First-principles data

gas-phase dissociative electron attachment e⁻ + nBuOH → CH3CH2CH2CH2O + H⁻, parent molecule: 1-butanol by CCSD(T)//ωB97X-D3(BJ) (remark: not checked against measurements) => thermochemical threshold energy at 0 K 3.71 eV
monoclinic HfO2, (O_i + Ti_Hf) complex, in its lowest form at each charge by DFT-HSE06 (remark: the supercell may bias an open shell's anisotropy; not checked against measurements) => lowest principal value of the elastic dipole (positive if it expands the crystal) (charge +1, Fermi level at the valence band top) -8.0 eV, middle principal value of the elastic dipole (positive if it expands the crystal) (charge +1, Fermi level at the valence band top) 4.9 eV, highest principal value of the elastic dipole (positive if it expands the crystal) (charge +1, Fermi level at the valence band top) 7.0 eV
bare W(110), reaction MoOCl4 → MoOCl3* + Cl* at a full inhibitor layer of (dimethylamino)trimethylsilane (bound by SiMe3(NMe2) → SiC5H14N* + ½ H2; 2.0 per nm²), less one molecule per cell,, 1.48 nm² cell by rev-vdW-DF2//r²SCAN+rVV10 (remark: not checked against measurements; its electronic state is in doubt) => transition-state energy (relative to the separated reactants) -6.10 eV
I⁺ fragment ion production via e⁻ + SiFClBrI → SiFClBr + I⁺ + 2e⁻ in the gas phase by PBE0-D3(BJ)//ωB97X-D3(BJ) (remark: not checked against measurements) => thermochemical threshold energy at 0 K 13.47 eV
Be-doped tetragonal (P42/nmc) ZrO2 with Be on 6.25% of cation sites and compensating vacancies on 3.12% of O sites, stress-free, one quasi-random Zr30Be2O62 cell by DFT (LDA) (remark: not checked against measurements) => mean optical permittivity 5.38
W on B's site in free-standing monolayer h-BN by r²SCAN+rVV10+SOC (remark: the conduction band edge is a weakly bound state; such values missed their lab check) => transition level below conduction band (+2/+1) 6.72 eV, transition level below conduction band (+1/0) 4.24 eV, transition level below conduction band (0/-1) 0.62 eV
NO adsorbed on Al/Rh-terminated RhAl(110) by RPBE//rev-vdW-DF2 (remark: the same calculation in rev-vdW-DF2 missed its lab check on binding energies) => harmonic free energy of adsorption at 10 Pa (200 °C) 0.05 eV, harmonic free energy of adsorption at 10 Pa (300 °C) 0.29 eV, harmonic free energy of adsorption at 10 Pa (400 °C) 0.53 eV
vacuum-separated ZrO2 (101) slab containing 8 cation planes and constructed from the tetragonal structure (space group P42/nmc), indexed on a 3.6 × 3.6 × 5.2 Å cell, with 4 H2O taken up on each face per 45 Å² cell by r²SCAN+rVV10 (remark: not checked against measurements; sensitive to the arrangement of H; the k-mesh can miss a band edge) => electron affinity (from the bulk band edge, mean of both faces) 1.29 eV
diamond cubic Si, (O_i + In_Si) complex, charge 0, spin 1/2, about Cs symmetry, nucleus: In with 4 Si at 2.51 to 2.65 Å, part of the defect, 2.65 Å from the atom with the most spin by DD-PBE0 on HSE06 geometries (remark: the isotropic part lacks core polarization) => isotropic ¹¹⁵In hyperfine coupling a -131 MHz, axial ¹¹⁵In hyperfine coupling b (A∥ = a + 2b) 83.8 MHz
Ti6O (P-31c) by rev-vdW-DF2 (remark: not checked against measurements) => formation energy -0.88 eV/atom
NiAl(110) slab with one Rh atom substituted at the Ni site 2.1 Å below its Al/Ni-terminated surface by rev-vdW-DF2 => height of Rh above the clean surface's top atoms -2.14 Å, displacement of Rh from the lattice site 0.01 Å, distance from Rh to the nearest Al 2.52 Å, distance from Rh to the nearest Ni 2.83 Å, Bader charge of Rh -2.35 e, largest displacement of a host atom 0.05 Å
gaseous CO2, name: carbon dioxide by r²SCAN-D4//ωB97X-D3(BJ) (remark: not checked against measurements; the ion is at best metastable) => adiabatic electron affinity -0.42 eV, anion vertical detachment energy 1.13 eV
the gas-phase dissociative electron attachment e⁻ + NEtMe2 → NEtMe + CH3⁻, parent molecule: ethyldimethylamine by CCSD(T)//ωB97X-D3(BJ) (remark: not checked against measurements) => thermochemical threshold energy at 0 K 3.21 eV
the gas-phase reaction Si(CH3)3(OCH3) + C6H5OH → Si(CH3)3(OC6H5) + CH3OH, second reactant: a molecular model of a phenolic hydroxyl; surface modeled: an oxidised carbon mask, or a resist by PW6B95-D3(BJ)//ωB97X-D3(BJ) (remark: not checked against measurements) => activation enthalpy at 298 K (from separated reactants, singlet path) 113.9 kJ/mol
bare RuAl(110), C atom (in C14H17Ru; bonded to 3 C and Ru; one of 2 alike) of reacted Ru(EtCp)2 (split into C14H17Ru (on Al and Ru) and H (on Ru)), coverage 1.00 per nm² by RPBE ΔSCF on r²SCAN+rVV10 geometries (remark: not checked against measurements; other products may be lower) => core-level C 1s binding-energy shift (relative to C bonded to 3 C and Ru in gaseous Ru(EtCp)2, after adding the adsorbate-free surface's work function) -0.63 eV
the aqueous conversion of [Zn(CH3S)(H2O)4]⁺ (distorted trigonal bipyramidal, singlet, ligand bound by 1 thiol S) to [Zn(CH3S)(H2O)3]⁺ (tetrahedral, singlet, ligand bound by 1 thiol S), balanced by liquid water; ligand, in any protonation state: methanethiolate by r²SCAN-D4/SMD//B3LYP-D4 with no outer waters (remark: not checked against measurements) => standard Gibbs energy change at 25 °C -1.5 kJ/mol
BH overlayer on Ru(0001), 1.02 nm² cell by rev-vdW-DF2 (remark: lies above a mixture of thinner and denser layers in rev-vdW-DF2) => mean formation energy per adsorbate (3.9 per nm², against BH3(g) and H2(g)) -1.94 eV, mean formation energy per adsorbate (9.8 per nm², against BH3(g) and H2(g)) -1.93 eV
4-atom Ir cluster on α-SiO2(101) (cristobalite) with a surface Cl density of 4.9 nm⁻², unreacted with the surface by r²SCAN+rVV10 (remark: this method missed its lab check; a much lower form may have been missed; rests on an intact structure that is metastable against reacting with the surface; the flat form may be barely stable, or a saddle; the heaped form may be barely stable, or a saddle) => energy of the heaped or upright form less the flat-lying form -1.42 eV
AlCl3 on GaN(10-10) with every top Ga capped by one OH and every top N capped by one H, coverage 1.01 per nm², reacted: split into AlOHCl2 (with OH from the surface, on O) and Cl (on Ga), 1 Al-Cl bond opened by ωB97M-V//r²SCAN+rVV10 (remark: not checked against measurements; counts from the monomer, though the vapour can be largely dimers; other products may be lower) => reactive adsorption energy from the gas (negative if exothermic) -2.65 eV
CHC(CF3)O(ads) → CC(CF3)O(ads) + H(ads) on the Rh(111) surface by r²SCAN+rVV10//rev-vdW-DF2 (remark: the same calculation in rev-vdW-DF2 missed its lab check; the slab's lower magnetic state isn't used) => activation barrier from the adsorbed reactant 0.52 eV
gas-phase dissociation BMe2(OiPr) → BMe(OiPr) + CH3 by CCSD(T)//ωB97X-D3(BJ) (remark: not checked against measurements) => bond dissociation energy at 0 K 4.33 eV
bare Mo(110) versus β-Si3N4(0001) with 6.0 OH and 6.0 NH per nm², initial uptake of dicarbonyl(methylcyclopentadienyl)(nitrosyl)molybdenum with no inhibitor, precursor at 10 Pa by transition-state theory on r²SCAN+rVV10 (no better than guessing on published processes) (remark: this method missed its lab check on sticking probabilities; first steps on ideal surfaces, not a film's selectivity; the slab has a lower form; this approach missed its lab check on selectivity; uptake on Mo(110) may be too high; uptake on hydroxylated Si3N4 may be too high) => log10 of the uptake rate on Mo(110) over that on hydroxylated Si3N4 (150 °C) 14.4, log10 of the uptake rate on Mo(110) over that on hydroxylated Si3N4 (250 °C) 12.8, log10 of the uptake rate on Mo(110) over that on hydroxylated Si3N4 (350 °C) 11.7
otherwise H-terminated Si(001)-(2×1), reaction SiH2CH3* → SiH* + CH4(g) (elimination from an adsorbed fragment; the group's CH3 leaves with one of its own H atoms) at the two atoms of one dimer (Ge-SiH2CH3 and Ge-H), 2.36 nm² cell by r²SCAN+rVV10 (remark: not checked against measurements) => activation barrier 2.78 eV, reverse barrier (from the adsorbed products) 1.10 eV
neutral Be atom interacting with a neutral V atom in vacuum, lowest electronic state found, head-on collision, by centre-of-mass energy by scalar-relativistic MP2 (remark: not checked against measurements) => distance of closest approach (at 1 eV) 1.721 Å, distance of closest approach (at 3 eV) 1.477 Å, distance of closest approach (at 30 eV) 0.901 Å, distance of closest approach (at 100 eV) 0.672 Å, distance of closest approach (at 300 eV) 0.4604 Å, distance of closest approach (at 1000 eV) 0.285 Å